Relaxed structures from a DFT study of interstitial O near the interface of amorphous Al2O3 on bixbyite In2O3(001)

They can include metastable forms and reference structures, such as a clean host or a free molecule. Learned potentials proposed many of the starting structures, and made any amorphous part.

A periodic cell (Al88In96O277, charge +2), relaxed in HSE06:
461
Lattice="10.1571 10.1571 0 -10.1571 10.1571 0 0 0 26.5713" pbc="T T T"
O -8.549 11.282 0.004
O -1.348 16.521 0.021
O 2.18 4.525 0.087
O -0.497 13.284 0.053
O -3.728 3.962 0.179
O 1.961 14.621 0.249
O 3.898 9.389 0.329
O -6.288 9.415 0.354
O -3.896 13.997 0.696
In 0.214 4.923 0.993
In -7.503 7.725 0.964
In 2.593 7.812 1.026
In -2.273 2.708 1.128
In 0.195 9.821 1.071
In 0.133 15.052 1.125
In 0.242 19.997 1.106
In 2.769 2.809 1.175
In -2.549 7.712 1.15
In 2.729 12.924 1.241
In -4.808 5.408 1.273
In 5.208 5.579 1.312
In 7.702 7.776 1.26
In -4.928 10.655 1.331
In 5.29 10.714 1.258
In -2.138 12.724 1.268
O -0.844 1.248 2.088
O 1.207 6.418 2.113
O -3.833 9.061 2.127
O 6.325 9.09 2.141
O -0.801 11.341 2.175
O 4.19 14.172 2.246
O 1.199 16.569 2.155
O -6.154 6.764 2.337
O -5.987 14.235 2.265
O 3.954 6.867 2.375
O -8.418 9.147 2.428
O 1.681 9.176 2.431
O -1.38 4.147 2.457
O -3.37 6.32 2.529
O -1.083 8.63 2.457
O 3.66 11.462 2.547
O -1.385 14.278 2.511
O -3.387 16.51 2.515
O -1.042 18.853 2.529
O 1.372 3.644 2.563
O -6.495 11.517 2.554
O -3.638 11.805 2.628
O 6.494 11.885 2.634
O 1.38 13.768 2.687
In 2.668 15.384 3.344
In 2.626 5.215 3.356
In -2.315 10.222 3.387
In 7.827 10.318 3.354
In -0.162 2.693 3.658
In -4.641 7.731 3.688
In 0.466 7.743 3.67
In 5.537 7.799 3.716
In 0.511 17.907 3.685
In -5.236 12.839 3.773
In -0.138 12.839 3.771
In 4.922 12.827 3.78
In -7.491 10.315 4.01
In 2.667 10.311 4.023
In -2.349 5.21 4.052
In -2.37 15.38 4.072
O 1.36 1.726 4.811
O -1.057 6.804 4.809
O -6.148 8.723 4.754
O 4.003 8.732 4.774
O -3.71 13.831 4.813
O 6.455 13.834 4.826
O -1.051 16.957 4.796
O 3.656 4.129 4.919
O 1.715 6.357 4.871
O -3.373 9.16 4.864
O 6.798 9.202 4.864
O -1.401 11.424 4.886
O 8.767 11.451 4.864
O 1.368 11.849 4.87
O 3.668 14.284 4.92
O 1.736 16.511 4.89
O -0.931 4.035 5.243
O -3.831 6.423 5.235
O 6.325 6.437 5.23
O -8.892 9.122 5.218
O 1.25 9.104 5.208
O -6.052 11.489 5.272
O 4.105 11.491 5.282
O -0.956 14.192 5.279
In 0.159 0.51 6.225
In -2.368 2.706 6.237
In 2.691 2.7 6.246
In 0.15 5.581 6.243
In -7.477 7.779 6.234
In -2.409 7.759 6.236
In 2.67 7.778 6.232
In 7.766 7.785 6.224
In -4.931 9.963 6.222
In 5.23 9.977 6.237
In 0.159 15.745 6.246
In 0.163 10.64 6.259
In -2.382 12.848 6.251
In 2.704 12.86 6.262
In -4.936 15.059 6.253
In 5.23 15.054 6.255
O 1.274 4.05 7.211
O -6.056 6.44 7.2
O 4.095 6.442 7.192
O -0.978 9.11 7.179
O -3.817 11.517 7.178
O 6.35 11.526 7.181
O 1.276 14.206 7.209
O -0.969 19.286 7.169
O -6.513 9.209 7.545
O 3.641 9.208 7.548
O -1.031 1.736 7.635
O -3.349 4.127 7.56
O -1.422 6.354 7.561
O 1.334 6.816 7.641
O -3.751 8.752 7.625
O 6.411 8.756 7.621
O -8.438 11.441 7.577
O 1.721 11.438 7.596
O -1.036 11.878 7.647
O -3.36 14.286 7.55
O -1.424 16.524 7.551
O 1.337 16.976 7.648
O -6.127 13.826 7.673
O 4.037 13.828 7.683
In 2.684 5.246 8.444
In -2.405 10.32 8.411
In 7.76 10.334 8.405
In 2.686 15.405 8.446
In 0.499 2.71 8.773
In -5.296 7.796 8.763
In -0.207 7.784 8.773
In 4.863 7.8 8.758
In -4.587 12.863 8.783
In 0.498 12.864 8.775
In 5.582 12.867 8.789
In -0.205 17.951 8.767
In -2.387 5.248 9.107
In -7.482 10.328 9.111
In 2.68 10.326 9.122
In -2.389 15.411 9.095
O -3.742 6.827 9.834
O 6.415 6.829 9.826
O -1.037 3.672 9.879
O 1.328 8.762 9.885
O -1.434 9.211 9.931
O 8.727 9.22 9.923
O -3.369 11.448 9.93
O 6.799 11.453 9.936
O -6.145 11.894 9.931
O 4.019 11.896 9.931
O -1.046 13.83 9.86
O 1.328 18.927 9.887
O 1.709 4.134 9.986
O 3.635 6.393 9.958
O 1.707 14.29 9.98
O 3.634 16.552 9.963
O 1.251 1.372 10.349
O -3.786 4.074 10.307
O -0.963 6.437 10.331
O -6.077 9.16 10.312
O 4.086 9.159 10.316
O -3.793 14.229 10.294
O -0.966 16.6 10.32
O 1.253 11.525 10.356
In -2.369 2.726 11.288
In 2.675 2.692 11.349
In 0.144 4.889 11.314
In -4.909 5.617 11.285
In 5.249 5.614 11.277
In -7.48 7.832 11.303
In -2.436 7.793 11.279
In 2.68 7.828 11.302
In 7.723 7.806 11.269
In 0.116 10.002 11.301
In -4.967 10.693 11.32
In 5.195 10.703 11.323
In 2.677 12.849 11.347
In -2.378 12.876 11.274
In 0.135 15.047 11.299
In 0.115 20.17 11.301
O -3.874 9.141 12.212
O 6.291 9.155 12.215
O -6.026 14.205 12.172
O 4.128 14.211 12.166
O 1.239 6.437 12.349
O 1.23 16.598 12.341
O -0.978 1.388 12.379
O -0.988 11.532 12.363
O -3.361 6.372 12.604
O -1.067 8.773 12.63
O -3.744 11.967 12.617
O 6.417 11.988 12.622
O -1.408 14.284 12.621
O -3.358 16.536 12.584
O -1.069 18.944 12.622
O -1.394 4.134 12.653
O -6.138 6.883 12.681
O 4.029 6.886 12.675
O -8.486 9.204 12.656
O 1.672 9.197 12.65
O 1.35 13.818 12.743
O 1.369 3.665 12.766
O -6.55 11.479 12.843
O 3.619 11.48 12.838
In 2.747 5.285 13.391
In -2.488 10.287 13.41
In 7.672 10.308 13.422
In 2.723 15.441 13.382
In 0.381 7.747 13.788
In -5.242 12.895 13.834
In 4.917 12.92 13.839
In 0.385 17.921 13.779
In -0.164 2.747 13.927
In -4.658 7.759 13.922
In 5.518 7.762 13.909
In -0.174 12.891 13.9
In -2.288 15.476 14.132
In -2.284 5.321 14.16
In -7.618 10.235 14.28
In 2.554 10.229 14.261
O 3.925 4.337 14.829
O 3.813 14.424 14.812
O -1.239 17.146 14.845
O -1.245 6.988 14.879
O -3.193 8.968 14.859
O 6.977 8.972 14.86
O -6.018 9.068 14.975
O 4.167 9.077 14.972
O -3.458 13.721 15.031
O 1.049 1.424 15.091
O -3.436 3.603 15.084
O 1.046 11.563 15.064
O 6.136 6.171 15.232
O 2.121 6.276 15.239
O -1.496 11.281 15.18
O 8.668 11.291 15.199
O -4.389 11.409 15.199
O 5.802 11.45 15.178
O -4.049 6.17 15.251
O -0.835 14.317 15.312
O 2.109 16.439 15.254
O -0.799 4.167 15.367
O 1.105 8.901 15.419
O 1.081 19.065 15.436
Al -2.925 12.158 15.755
Al 7.257 12.189 15.786
Al -2.195 8.074 15.933
Al 7.988 8.066 15.916
Al 4.779 10.344 16.042
Al -0.038 0.174 16.091
Al -5.416 10.309 16.081
Al -0.034 10.33 16.073
Al -4.149 4.759 16.247
Al -4.21 14.877 16.165
Al 3.082 4.969 16.287
O -6.838 11.339 16.281
O 3.331 11.335 16.25
Al 3.026 15.087 16.28
O 1.643 3.893 16.443
O 1.572 14.023 16.412
Al 1.708 7.34 16.635
Al 1.895 2.099 16.747
Al 0.088 4.784 16.742
Al 1.894 12.245 16.706
Al 0.02 14.926 16.704
Al 1.628 17.449 16.667
O -1.038 9.053 16.895
O -1.048 19.212 16.91
O -5.546 14.248 17.146
O 4.616 14.266 17.123
O 0.179 6.512 17.219
O 0.064 16.655 17.205
O 7.033 7.623 17.334
O -2.756 15.013 17.324
O -2.709 4.9 17.396
O -3.136 7.622 17.351
O 0.609 1.073 17.535
O 5.642 9.991 17.512
O 0.606 11.241 17.516
O -2.884 12.208 17.523
O 3.032 6.25 17.577
O -4.641 9.889 17.581
O 7.324 12.258 17.558
O 2.802 16.262 17.646
O 1.447 8.56 17.971
O 1.405 18.632 18.033
Al -0.297 8.134 18.312
O -0.438 14.084 18.292
Al -2.735 16.433 18.348
Al -0.365 18.249 18.337
Al -2.152 3.516 18.413
O -0.377 3.968 18.364
Al -2.606 6.345 18.389
Al -2.207 13.636 18.36
O 2.404 2.783 18.52
Al 5.871 8.435 18.452
O 2.428 12.927 18.457
Al 4.147 13.354 18.546
Al -4.353 8.296 18.569
Al -6.036 13.375 18.575
Al -3.673 10.961 18.672
Al 6.529 11.023 18.709
O 4.19 8.226 18.934
O -6.056 7.965 18.988
O 5.912 6.481 19.208
Al 3.803 6.418 19.261
Al -7.605 8.675 19.348
Al 2.58 8.759 19.275
Al -9.43 10.826 19.261
Al 0.725 10.869 19.254
Al 1.06 13.74 19.315
O -3.968 6.598 19.414
O -1.281 6.966 19.418
O -5.16 11.993 19.371
O 4.992 11.97 19.377
Al 3.31 16.348 19.398
O -1.44 17.065 19.425
Al 1.07 3.555 19.454
O -3.367 9.406 19.568
O 6.822 9.417 19.565
O -0.432 9.526 19.592
O -0.448 19.65 19.607
O -3.238 3.904 19.725
O 4.172 4.576 19.69
O -7.726 10.386 19.749
O -3.276 14.09 19.673
O 4.256 14.705 19.661
O 2.415 10.434 19.779
O -2.462 11.598 19.989
O 2.211 7.258 20.108
O 7.697 11.594 20.056
O 0.258 2.137 20.188
O 0.278 12.357 20.164
O 1.832 15.011 20.252
O 2.069 17.45 20.314
O 1.792 4.703 20.603
Al -4.249 5.295 20.582
Al -1.954 9.832 20.618
Al 8.226 9.839 20.642
Al -4.302 15.426 20.577
Al -6.271 11.134 20.741
Al 3.916 11.181 20.763
Al -3.727 12.691 20.823
Al 6.487 12.722 20.924
O -5.916 6.22 21.228
O 4.368 6.34 21.179
Al -1.68 6.801 21.203
Al -1.678 16.905 21.228
Al 3.563 4.194 21.44
Al 1.537 6.302 21.41
Al 3.667 14.392 21.43
Al -0.935 12.421 21.525
O -7.105 12.559 21.5
O 3.077 12.622 21.534
Al -0.886 2.252 21.603
Al 1.599 16.285 21.636
O -2.897 5.683 21.734
O -4.645 11.321 21.664
O 5.522 11.376 21.739
O -4.776 14.046 21.742
O -3.007 15.878 21.75
O -2.317 8.38 21.776
O 7.891 8.364 21.783
O -6.453 9.451 21.771
O 3.72 9.496 21.77
O 5.432 14.086 21.791
O -0.168 6.163 21.928
O -1.023 10.694 21.99
O 9.136 10.676 22.041
O -2.44 13.136 21.994
O -0.194 16.233 21.97
O -2.393 2.958 22.11
Al 3.965 7.734 22.143
Al -6.228 7.677 22.193
O 0.182 3.371 22.543
O 0.072 13.515 22.56
O 2.345 7.291 22.721
O 2.445 14.813 22.693
Al 1.784 13.012 22.812
Al 1.854 2.764 22.877
O -8.694 11.06 22.945
O 2.33 17.478 22.867
O 2.756 4.444 23.023
O 1.471 11.108 22.97
Al -3.367 14.277 23.017
Al -3.238 4.243 23.078
Al -7.249 10.098 23.198
Al 2.924 10.155 23.193
Al -0.227 4.969 23.326
Al -3.267 8.276 23.32
Al 7 8.342 23.324
Al -0.025 0.044 23.414
Al -0.032 10.234 23.368
Al -4.471 11.257 23.387
Al -0.333 15.1 23.38
O -4.984 7.71 23.483
O 5.264 7.779 23.451
Al 5.721 11.348 23.48
O 0.114 8.579 23.945
O -3.295 9.994 23.973
O 6.908 10.027 24
O 0.048 18.694 23.976
O -1.733 4.714 24.135
O -6.058 11.019 24.112
O 4.107 11.043 24.136
O -3.921 12.763 24.056
O -1.966 14.934 24.052
O -4.038 5.39 24.176
O 6.156 12.879 24.176
O -4.701 15.279 24.213
O -2.228 7.432 24.435
Al 1.733 7.609 24.449
O 0.874 5.828 24.458
O -2.301 17.501 24.481
O 1.681 3.001 24.649
O 2.586 9.216 24.597
O 1.672 13.259 24.598
O 0.755 15.955 24.558
Al 1.719 17.831 24.551
O -7.687 9.314 24.665
O -0.69 11.222 24.746
O -0.668 1.013 24.817
Al 4.866 6.723 24.849
Al 2.397 4.782 24.866
Al -5.354 6.316 24.897
Al 2.299 14.985 25.121
Al -2.661 5.848 25.22
O 3.177 6.619 25.241
O -5.513 14.51 25.167
Al -2.267 10.566 25.326
O 4.094 14.707 25.286
Al -0.732 7.839 25.393
Al 7.921 10.498 25.413
Al -2.631 15.942 25.402
O 3.085 16.908 25.432
Al -0.731 17.928 25.432
Al 0.476 2.185 25.605
Al 0.503 12.349 25.564
Al 5.254 13.398 25.59
Al 3.238 10.552 25.738
Al -4.471 12.994 25.716
Al -6.927 10.572 25.751
O -3.037 14.254 26.107
O 6.012 6.655 26.237
O -4.146 6.701 26.293
O 0.9 8.043 26.29
O 8.596 9.13 26.348
O -1.572 9.233 26.319
O 0.869 18.212 26.336
O -3.28 11.546 26.384
O -5.886 12.066 26.446
O 4.211 12.107 26.441
O -1.352 6.38 26.506
O 1.598 11.227 26.493
O 6.951 11.326 26.549
O -0.524 3.227 26.559

A periodic cell (Al88In96O277, charge +1, net moment 1 μB), relaxed in HSE06:
461
Lattice="10.1571 10.1571 0 -10.1571 10.1571 0 0 0 26.5713" pbc="T T T"
O -8.563 11.263 0.023
O 2.117 4.539 0.144
O -0.479 13.275 0.065
O -3.731 3.95 0.194
O 3.877 9.406 0.343
O 1.961 14.634 0.257
O -6.293 9.395 0.375
O -3.877 13.98 0.763
In 0.18 4.921 1.011
In -7.51 7.72 0.968
In 2.593 7.812 1.026
In -2.281 2.687 1.132
In 0.201 9.832 1.075
In 0.098 15.084 1.077
In 0.209 19.958 1.094
In 2.747 2.795 1.189
In 5.145 5.552 1.234
In -2.543 7.716 1.15
In 7.623 7.726 1.189
In 2.719 12.925 1.239
In -4.804 5.405 1.273
In -4.919 10.652 1.33
In 5.283 10.707 1.258
In -2.137 12.723 1.259
O -0.856 1.223 2.093
O 1.177 6.418 2.131
O -3.833 9.053 2.131
O 6.309 9.08 2.138
O -0.801 11.342 2.183
O 4.19 14.17 2.245
O 1.191 16.559 2.151
O -6.155 6.756 2.34
O -6.012 14.22 2.272
O 3.927 6.845 2.365
O -8.445 9.136 2.432
O 1.677 9.177 2.437
O -1.396 4.133 2.463
O -3.366 6.319 2.529
O -1.086 8.634 2.463
O 3.654 11.462 2.55
O -1.374 14.278 2.509
O -3.439 16.482 2.509
O -1.084 18.804 2.494
O 1.354 3.627 2.589
O -6.501 11.5 2.568
O -3.641 11.794 2.65
O 6.49 11.871 2.637
O 1.389 13.756 2.692
In 7.82 10.278 3.336
In 2.655 15.376 3.334
In 2.612 5.208 3.35
In -2.319 10.223 3.39
In -0.178 2.67 3.66
In -4.646 7.727 3.683
In 0.46 7.742 3.673
In 5.525 7.77 3.694
In 0.483 17.896 3.669
In -5.245 12.833 3.768
In -0.141 12.843 3.761
In 4.917 12.821 3.773
In -7.504 10.303 4.006
In 2.664 10.307 4.021
In -2.391 15.375 4.046
In -2.356 5.203 4.054
O 1.348 1.711 4.821
O -1.063 6.797 4.814
O -6.153 8.715 4.755
O 4 8.719 4.768
O -3.72 13.823 4.817
O 6.447 13.827 4.827
O -1.064 16.946 4.796
O 3.645 4.124 4.926
O 1.71 6.349 4.879
O -3.378 9.155 4.869
O 6.788 9.184 4.861
O -1.402 11.42 4.891
O 8.751 11.429 4.862
O 1.362 11.845 4.872
O 3.663 14.28 4.921
O 1.724 16.503 4.886
O -0.94 4.024 5.247
O -3.836 6.418 5.236
O 6.317 6.427 5.236
O -8.906 9.108 5.216
O 1.247 9.099 5.213
O -6.061 11.482 5.28
O 4.101 11.483 5.284
O -0.967 14.189 5.275
In 0.15 0.498 6.222
In -2.376 2.692 6.23
In 2.685 2.693 6.242
In 0.147 5.573 6.24
In -7.487 7.77 6.224
In -2.414 7.755 6.234
In 2.668 7.77 6.228
In 7.755 7.773 6.217
In -4.937 9.959 6.219
In 5.229 9.963 6.224
In -2.386 12.845 6.244
In 5.224 15.047 6.25
In -4.943 15.051 6.248
In 0.149 15.738 6.236
In 0.158 10.638 6.255
In 2.7 12.856 6.255
O 1.268 4.044 7.215
O -6.061 6.435 7.199
O 4.092 6.435 7.197
O -0.982 9.107 7.181
O -3.82 11.511 7.181
O 6.343 11.517 7.181
O 1.27 14.202 7.208
O -0.978 19.277 7.17
O -6.519 9.2 7.544
O 3.639 9.201 7.546
O -1.037 1.728 7.636
O -3.353 4.12 7.56
O -1.426 6.351 7.562
O 1.331 6.809 7.645
O -3.755 8.748 7.627
O 6.407 8.749 7.622
O -8.445 11.434 7.581
O 1.718 11.435 7.597
O -1.04 11.876 7.65
O -3.364 14.279 7.554
O -1.427 16.519 7.553
O 1.332 16.97 7.646
O -6.133 13.819 7.678
O 4.032 13.823 7.684
In 2.681 5.241 8.442
In -2.408 10.318 8.408
In 7.754 10.326 8.402
In 2.681 15.402 8.44
In 0.496 2.704 8.771
In -5.3 7.792 8.758
In -0.208 7.781 8.77
In 4.86 7.794 8.755
In -4.588 12.861 8.781
In 0.496 12.861 8.771
In 5.581 12.863 8.784
In -0.207 17.947 8.762
In -2.389 5.245 9.103
In -7.482 10.324 9.109
In 2.68 10.323 9.117
In -2.392 15.407 9.093
O -3.744 6.826 9.836
O 6.413 6.828 9.83
O -1.037 3.67 9.878
O 1.328 8.76 9.884
O -1.435 9.21 9.931
O 8.726 9.219 9.924
O -3.369 11.446 9.933
O 6.799 11.451 9.936
O -6.144 11.891 9.933
O 4.019 11.894 9.93
O -1.046 13.829 9.862
O 1.327 18.923 9.886
O 1.708 4.131 9.987
O 3.634 6.39 9.961
O 1.706 14.289 9.979
O 3.632 16.549 9.963
O -3.786 4.073 10.306
O -0.964 6.435 10.332
O -6.075 9.158 10.312
O 4.087 9.158 10.315
O -3.793 14.228 10.297
O -0.967 16.598 10.321
O 1.253 1.37 10.351
O 1.254 11.524 10.356
In -2.367 2.725 11.285
In 2.678 2.691 11.349
In 0.145 4.888 11.312
In -4.907 5.618 11.283
In 5.249 5.614 11.278
In -7.478 7.831 11.301
In -2.435 7.793 11.279
In 2.682 7.827 11.3
In 7.725 7.805 11.269
In 0.117 10.001 11.298
In -4.965 10.693 11.321
In 5.197 10.702 11.321
In 2.678 12.849 11.343
In -2.378 12.876 11.274
In 0.135 15.047 11.297
In 0.117 20.167 11.299
O -3.871 9.142 12.215
O 6.294 9.156 12.216
O -6.024 14.205 12.173
O 4.129 14.211 12.163
O 1.24 6.436 12.35
O 1.233 16.598 12.34
O -0.976 1.388 12.378
O -0.986 11.533 12.364
O -3.358 6.372 12.607
O -1.064 8.774 12.63
O 1.677 9.198 12.647
O -3.742 11.969 12.621
O 6.419 11.99 12.62
O -1.408 14.285 12.623
O -3.356 16.538 12.588
O -1.064 18.945 12.622
O -1.391 4.133 12.654
O -6.133 6.885 12.681
O 4.032 6.886 12.677
O -8.479 9.206 12.655
O 1.351 13.819 12.74
O 1.37 3.664 12.764
O -6.544 11.48 12.846
O 3.624 11.482 12.836
In 2.749 5.283 13.392
In -2.485 10.291 13.413
In 7.676 10.311 13.42
In 2.726 15.441 13.379
In 0.388 7.751 13.788
In -5.236 12.897 13.842
In 4.922 12.922 13.837
In 0.393 17.925 13.78
In -0.16 2.749 13.929
In -4.653 7.76 13.926
In 5.523 7.762 13.912
In -0.172 12.894 13.9
In -2.285 15.479 14.135
In -2.277 5.324 14.161
In -7.609 10.238 14.283
In 2.559 10.232 14.259
O 3.91 4.32 14.828
O 3.815 14.422 14.805
O -1.233 17.152 14.842
O -1.237 6.991 14.878
O -3.184 8.968 14.86
O 6.987 8.974 14.857
O -6.008 9.072 14.983
O 4.176 9.082 14.969
O -3.449 13.724 15.046
O 1.061 1.433 15.094
O -3.426 3.61 15.085
O 1.054 11.571 15.059
O 6.132 6.165 15.234
O 2.134 6.283 15.239
O -1.489 11.286 15.182
O 8.678 11.3 15.197
O -4.379 11.41 15.203
O 5.812 11.455 15.176
O 2.127 16.449 15.247
O -4.041 6.173 15.257
O -0.825 14.328 15.308
O -0.788 4.172 15.37
O 1.112 8.91 15.412
O 1.092 19.075 15.431
Al -2.918 12.159 15.766
Al 7.266 12.195 15.785
Al -2.182 8.078 15.934
Al 8.007 8.081 15.915
Al 4.788 10.348 16.04
Al -0.021 0.189 16.093
Al -5.406 10.314 16.09
Al -0.023 10.337 16.071
O 3.339 11.34 16.243
Al -4.183 14.883 16.19
Al -4.129 4.765 16.258
Al 3.095 4.972 16.29
O -6.83 11.343 16.286
Al 3.04 15.092 16.275
O 1.652 3.901 16.448
O 1.582 14.032 16.404
Al 1.721 7.339 16.64
Al 0.097 4.787 16.749
Al 1.904 12.254 16.703
Al 0.03 14.935 16.702
Al 1.647 17.453 16.665
Al 1.91 2.111 16.756
O -1.025 9.06 16.892
O -1.031 19.227 16.907
O 4.629 14.27 17.118
O 0.188 6.517 17.219
O -5.532 14.254 17.151
O 0.082 16.664 17.193
O 7.054 7.629 17.326
O -2.732 15.022 17.336
O -2.688 4.905 17.401
O -3.116 7.628 17.356
O 0.623 1.087 17.541
O 5.658 9.992 17.504
O 0.615 11.25 17.51
O -2.871 12.215 17.534
O 3.044 6.255 17.578
O -4.622 9.902 17.586
O 7.334 12.267 17.554
O 2.821 16.269 17.638
O 1.457 8.57 17.961
O 1.428 18.641 18.026
Al -0.285 8.147 18.315
O -0.424 14.096 18.291
Al -0.342 18.271 18.336
Al -2.133 3.515 18.422
O -0.359 3.977 18.375
Al -2.584 6.351 18.396
Al 5.888 8.435 18.45
O 2.438 12.939 18.45
Al -2.192 13.641 18.375
Al -2.702 16.45 18.353
O 2.417 2.803 18.529
Al 4.159 13.359 18.545
Al -4.332 8.307 18.573
Al -6.02 13.392 18.593
Al -3.67 10.981 18.693
Al 6.536 11.028 18.706
O 4.202 8.237 18.921
O -6.036 7.973 18.977
O 5.934 6.495 19.194
Al 3.817 6.432 19.269
Al -7.581 8.691 19.343
Al 2.593 8.773 19.265
Al -9.411 10.848 19.273
Al 0.733 10.883 19.251
Al 1.073 13.752 19.317
O -3.947 6.61 19.416
O -1.261 6.978 19.426
O -5.157 11.998 19.379
O 4.996 11.967 19.362
Al 3.318 16.351 19.394
O -1.401 17.095 19.412
Al 1.093 3.576 19.476
O -3.354 9.422 19.577
O 6.839 9.423 19.558
O -0.424 9.54 19.587
O -0.428 19.672 19.603
O -3.22 3.914 19.727
O 4.182 4.596 19.702
O -3.269 14.09 19.678
O 4.279 14.711 19.659
O -7.71 10.399 19.752
O 2.423 10.447 19.764
O -2.455 11.617 20.013
O 7.703 11.603 20.043
O 2.215 7.269 20.088
O 0.277 2.158 20.202
O 0.28 12.369 20.152
O 1.857 15.037 20.226
O 2.094 17.469 20.309
O 1.811 4.72 20.634
Al -4.228 5.306 20.583
Al -1.939 9.85 20.627
Al 8.242 9.859 20.64
Al -4.27 15.456 20.585
Al -6.255 11.148 20.761
Al 3.934 11.187 20.759
Al -3.711 12.723 20.866
Al 6.523 12.733 20.93
O -5.891 6.232 21.223
O 4.401 6.387 21.167
Al -1.662 6.816 21.216
Al -1.622 16.938 21.223
Al 1.547 6.332 21.404
Al 3.699 14.395 21.427
Al 3.594 4.202 21.469
Al -0.932 12.439 21.532
O -7.089 12.573 21.509
O 3.099 12.63 21.523
Al -0.832 2.272 21.643
Al 1.64 16.301 21.631
O -2.878 5.693 21.733
O -4.639 11.353 21.689
O 5.545 11.392 21.734
O -2.93 15.892 21.691
O -2.302 8.398 21.782
O 7.917 8.389 21.773
O -6.432 9.464 21.774
O 3.722 9.524 21.753
O -4.75 14.092 21.754
O 5.46 14.095 21.792
O -0.15 6.179 21.938
O -0.999 10.706 21.989
O 9.164 10.693 22.041
O -2.435 13.142 22.045
O -0.141 16.258 21.964
O -2.353 2.976 22.111
Al -6.196 7.69 22.192
Al 3.991 7.765 22.15
O 0.116 13.53 22.515
O 0.231 3.386 22.578
O 2.363 7.31 22.703
O 2.472 14.822 22.671
Al 1.809 13.019 22.803
Al 1.905 2.772 22.925
O 2.366 17.493 22.865
O -8.674 11.063 22.958
O 1.487 11.124 22.971
Al -3.209 4.257 23.081
O 2.834 4.424 23.075
Al -3.331 14.362 23.057
Al -7.237 10.087 23.213
Al 2.939 10.168 23.191
Al -0.181 4.987 23.35
Al -3.251 8.315 23.328
Al 7 8.353 23.31
Al -0.008 0.042 23.42
O 5.252 7.859 23.449
Al -0.014 10.244 23.372
Al -4.477 11.309 23.421
Al -0.258 15.107 23.369
O -4.959 7.726 23.486
Al 5.736 11.355 23.479
O 0.134 8.586 23.943
O -3.286 10.033 23.976
O 6.928 10.046 23.983
O 0.069 18.692 23.972
O -1.705 4.74 24.133
O -6.062 11.016 24.13
O 4.118 11.06 24.132
O -4.007 12.835 24.094
O -1.831 14.885 24.065
O -4.017 5.403 24.175
O 6.174 12.89 24.174
O -4.237 15.526 24.171
O -2.214 7.461 24.439
Al 1.773 7.6 24.444
O -2.28 17.52 24.45
O 0.926 5.835 24.467
O 0.82 15.98 24.544
O 2.59 9.231 24.591
O 1.675 13.284 24.589
Al 1.726 17.818 24.552
O 1.71 2.994 24.693
O -7.681 9.303 24.679
O -0.681 11.232 24.744
O -0.66 1.016 24.815
Al 4.937 6.668 24.812
Al 2.489 4.775 24.935
Al -5.334 6.323 24.902
Al 2.324 15 25.139
Al -2.64 5.873 25.212
O 3.225 6.636 25.214
Al -2.26 10.584 25.34
O 4.115 14.709 25.288
Al -2.71 15.914 25.281
Al -0.707 7.857 25.394
Al 7.928 10.494 25.406
O 3.112 16.911 25.44
Al -0.742 17.907 25.416
Al 0.48 2.181 25.621
Al 0.51 12.363 25.555
Al 5.265 13.391 25.594
O -5.773 14.498 25.568
Al 3.24 10.558 25.736
Al -6.933 10.557 25.774
Al -4.553 13.074 25.751
O -3.044 14.23 26.148
O -4.126 6.702 26.297
O 6.015 6.742 26.293
O 0.915 8.055 26.297
O 8.597 9.124 26.335
O -1.554 9.244 26.323
O 0.864 18.19 26.334
O -3.282 11.532 26.407
O 4.211 12.112 26.442
O -1.34 6.391 26.504
O 1.603 11.24 26.486
O 6.946 11.316 26.541
O -5.9 12.024 26.484
O -1.37 16.496 26.543
O -0.539 3.214 26.567
